Computed values

Crystal & System & Theory & Remark & Fractional spin participation ratio in a supercell of approximately 170 atoms \\
\hline
a-InZnO (In:Zn = 2:1) & O vacancy holding two H (charge +1; as two H on metals; the missing O was bonded to 2 In and 2 Zn; nearest metals Zn at 2.1 Å, In at 2.3 Å, In at 2.5 Å, In at 3.0 Å and Zn at 3.3 Å) & LAK on r2SCAN geometries & not checked against measurements; a learned potential made the glass; the structure isn't a minimum in HSE06; this form is never the stable one in HSE06 & 0.157 \\